* La2Pt4Ga3Al [P-4m2], neutral Pt-on-Ga antisite (4-fold site), 30-atom cell: HSE06 density of states within about 0.4 eV of the Fermi energy 0.517 states/eV per atom
* Sc4Sb2AsTe [No. 10]: LDA density of states within about 0.4 eV of the Fermi energy 0.371 states/eV per atom
* ZrRuSi [No. 9], neutral missing Si atom (v_Si) (next to 6 Ru and 3 Zr), 36-atom supercell: HSE06 (remark: doubtful: the average over energy may be far from the value at the Fermi level itself, and can even change the other way) density of states within about 0.4 eV of the Fermi energy 0.290 states/eV per atom
* BaLaTi2O6 [No. 123]: r2SCAN density of states within about 0.4 eV of the Fermi energy 0.281 states/eV per atom
* La2AgAl7 [No. 115], neutral La self-interstitial (La_i), 30-atom supercell: r2SCAN+D3(BJ)-ATM+SOC density of states within about 0.4 eV of the Fermi energy 0.407 states/eV per atom
* TiPt9Pd2 [No. 123]: TM density of states within about 0.4 eV of the Fermi energy 1.131 states/eV per atom
* La5Ru2Ga [No. 69], Zn atom occupying a Ga lattice site (Zn_Ga), 1/4 substitution: PBEsol density of states within about 0.4 eV of the Fermi energy 0.919 states/eV per atom
* Pd2Ni2AgIn5 [No. 156], neutral missing In atom (v_In) (site 5 of 5), 30-atom supercell: HISS density of states within about 0.4 eV of the Fermi energy 0.347 states/eV per atom
* Zr2PdGe2 [No. 127], neutral interstitial B atom (B_i), 30-atom supercell: HSE12s density of states within about 0.4 eV of the Fermi energy 0.304 states/eV per atom
* NbWMo6 [No. 123], Bi atom occupying a W lattice site (Bi_W), 1/4 substitution: PBEsol density of states within about 0.4 eV of the Fermi energy 0.557 states/eV per atom
* Ti5Al11 [Pmm2]: r2SCAN-L density of states within about 0.4 eV of the Fermi energy 0.674 states/eV per atom
* YRuGa [No. 187], neutral Ga-on-Y antisite defect (Ga_Y), 36-atom supercell: r2SCAN+SOC density of states within about 0.4 eV of the Fermi energy 0.596 states/eV per atom
* Nb6CP2 [No. 12], neutral missing Nb atom (v_Nb) (3-fold site), 27-atom supercell: PBEsol density of states within about 0.4 eV of the Fermi energy 0.528 states/eV per atom
* RuCuCo2Al4 [No. 139]: r2SCAN density of states within about 0.4 eV of the Fermi energy 0.351 states/eV per atom
* Sr2Cu3Al6 [No. 157]: HSE06 density of states within about 0.4 eV of the Fermi energy 0.353 states/eV per atom
* La3Cu4P4 [Immm], neutral C interstitial, 33-atom cell: HSE06 density of states within about 0.4 eV of the Fermi energy 0.238 states/eV per atom
* Ca3Au2AgIn3 [No. 157], neutral missing Au atom (v_Au), 27-atom supercell: HSE06 density of states within about 0.4 eV of the Fermi energy 0.437 states/eV per atom
* Ta2Nb2Mn [No. 139], Ti atom occupying a Ta lattice site (Ti_Ta), 1/10 substitution: HSE06 density of states within about 0.4 eV of the Fermi energy 0.746 states/eV per atom
* SrPt2Cd4 [No. 136]: MS-PBEl density of states within about 0.4 eV of the Fermi energy 0.357 states/eV per atom
* Ti2Pd5 [No. 15]: r2SCAN-L density of states within about 0.4 eV of the Fermi energy 0.719 states/eV per atom
* MoCo5 [No. 167]: PBEsol density of states within about 0.4 eV of the Fermi energy 1.321 states/eV per atom, degree of spin polarisation around E_F -23.88 %, largest local magnetic moment (spin contribution) 1.057 μ_B
* 2H-NbSe2, Fe atom occupying a Nb lattice site (Fe_Nb), 1/8 substitution: HSE06 (remark: doubtful: the cells may be in different spin or electronic states, so their differences needn't come from the stated change) density of states within about 0.4 eV of the Fermi energy 0.188 states/eV per atom
* ZrTa2SiC4 [No. 156], Y atom occupying a Zr lattice site (Y_Zr), 1/4 substitution: SCAN+rVV10 density of states within about 0.4 eV of the Fermi energy 0.399 states/eV per atom
* WMoSTe3 [No. 6], neutral missing S atom (v_S) (next to 2 Mo and 1 W), 24-atom supercell: LDA density of states within about 0.4 eV of the Fermi energy 0.411 states/eV per atom